First-principles data

Pd3Ti (space group P63/mmc, hexagonal), (10-10) surface plane; DFT-LDA; specific surface energy: 2.14 J m⁻²